Computed values

GW (G0W0 from r2SCAN) predicts that orthorhombic CsRbSn2F6 (space group Amm2) has a theoretical band gap of 4.47 eV.
vdW-DF2 predicts that trigonal Ga2Al2N3P (space group P3m1) (+0.8% biaxial strain in the (0001) plane) has a volume of 14.0 Å³/atom.
PET-OMat-S (machine-learned potential) predicts that Pt3RhCu2Al6 (space group I4mm) (+2% biaxial strain in the (001) plane, other dimensions held) (remark: without LO-TO splitting) has a highest zone-center phonon of 317 cm-1.
HSE12 gives tetragonal HfMoNiSi2 (space group I-4m2) (remark: without LO-TO splitting) a highest zone-center phonon of 530 cm-1.
MACE-MPA-0 (machine-learned potential) predicts that tetragonal Zr4GaSi (space group I422) has a bulk modulus of 108 GPa.
GGA-PBEsol gives Mg6ZnSi (space group Pm-3) a resistivity at 300 K of 20.0 μΩ cm.
MACE-MPA-0 (machine-learned potential) gives CaSiP2O8 (space group C2/m) a bulk modulus of 85 GPa.
LDA (VWN) predicts that tetragonal Sr2Zn3Al4Si (space group P-4m2) has a density of states within about 0.2 eV of the Fermi level of 0.304 states/eV per atom.
rSCAN predicts that orthorhombic TiRuSi2 (space group Pmn21) has a density of states within about 0.2 eV of the Fermi level of 0.568 states/eV per atom.
HSE gives orthorhombic Al3GaSb2Bi2 (space group Fmm2) (-3% uniaxial strain along [010], other dimensions held) a mean distance to the nearest neighbour of 2.664 Å, a shortest distance from Al to its first shell of neighbours of 2.648 Å and a longest distance from Al to its first shell of neighbours of 2.716 Å.
r²SCAN gives tetragonal AuZn4 (space group I4/mmm) a lowest optical phonon at the zone centre (negative if imaginary) of 70.62 cm⁻¹.
HSE06+D3(BJ) predicts that monoclinic AsS2 (space group C2/m) (on the lattice of SbS2) has a lowest optical phonon at the zone centre (negative if imaginary) of -170.5 cm⁻¹.